Simulation summary

Formula, Symmetry, Case, Functional, Conduction band minimum below the vacuum level [eV], experiment
BaGe7P12, R-3, "(02-21) surface, ending in P over Ge, from the bulk band edges", DFT (r2SCAN), 3.90, -
(011)-oriented Rb2C6O4Br2·2H2O surface, #14, "H termination above Rb, from the bulk band edges", r2SCAN+rVV10, 2.96, -
(110)-oriented AlNa3P2 surface, #72, "half a plane of Na termination above Na, from the bulk band edges", DFT (r2SCAN), 0.59, -
Gd2CuO4, Cmce, "(111) surface, ending in O over 2 Cu, from the bulk band edges", hybrid DFT (HSE06), 3.42, -
BaPd2O3, I41/amd, "(110) surface, ending in half a plane of Pd over BaO3, from the bulk band edges", hybrid DFT (HSE06), 2.84, -
(001)-oriented inverse spinel zinc orthostannate surface, #91, "half a plane of Zn termination above ZnSnO4, from the bulk band edges", hybrid DFT (HSE06), 4.08, Zn2SnO4 (Fd-3m): electron affinity = 4.33 eV
Ba2MgTeO6, Fm-3m, "(100) surface, ending in MgTeO4 over O, from the bulk band edges", hybrid DFT (HSE06), 3.18, -
(001)-oriented SnGeTe2 surface, #62, "Sn termination above Te, from the bulk band edges", hybrid DFT (HSE06), 3.97, -